diamond cubic Si (Fd-3m), Co on Si's site, charge -1, spin 1, about Cs symmetry, nucleus: Co with 4 Si at 2.31 to 2.33 Å, part of the defect and with the most spin; DD-PBE0 on HSE06 geometries (remark: not checked against measurements); ⁵⁹Co nuclear quadrupole coupling constant 55.7 MHz
monoclinic hafnia (P2_1/c, no. 14), cobalt on the hafnium site (Co(Hf)), charge +1, spin 1, about C1 symmetry, nucleus: Co with 6 O at 1.83 to 2.06 Å, part of the defect and with the most spin; r2SCAN on HSE06 geometries (remark: not checked against measurements; a lower, rearranged state exists; the ground state is unsure); ⁵⁹Co nuclear quadrupole coupling constant 101 MHz